{"compound": "Cu4MnSi2S7", "space_group": "P1", "system": "neutral S vacancy (site 2 of 4), 28-atom cell", "method": "HISS", "theoretical max. energy gap near EF [eV]": 2.326, "theoretical energy of the lowest unoccupied state relative to the highest occupied state [eV]": 2.326, "total spin magnetic moment of the cell [μB]": 10, "maximum local spin moment [μB]": 4.569}